| crystal | system | functional | remark | result |
|---|---|---|---|---|
| amorphous SiO₂ with an areal fluorine density of 4.1 atoms/nm² | etch step (*O)SiF3 + CF2(g) → SiF3-CF2-*O (CF2 inserting into the Si-O back bond; once the site has reacted with 1 HF), at a site with one Si that starts bonded to F at 1.56, F at 1.57, F at 1.57 and O at 1.61 Å, whose 1.61 Å bond breaks, 1.45 nm² cell | r²SCAN+rVV10 | one patch of a glass that a learned potential made; one site of one small amorphous model; the surface is metastable, as it has a lower form | outward dipole moment of the cell at the TS relative to the unreacted surface -0.06 e Å; change in surface-normal dipole per cell with products adsorbed vs. the pre-reaction surface (outward positive) -0.10 e Å |
| silicon (001)-2x1 passivated with chlorine except at the sites involved | reaction Si3H8(g) → SiH(SiH3)2* + H* (dissociative adsorption) at the two atoms of one dimer (bare Si and bare Si), 2.36 nm² cell | r²SCAN+rVV10 | - | outward dipole moment of the cell at the transition state relative to the unreacted surface 0.39 e Å; transition-state Hirshfeld charge of the reacting hydrogen atom -0.06 e; change in the cell's outward dipole (with the products adsorbed, from the surface before the step) 0.12 e Å |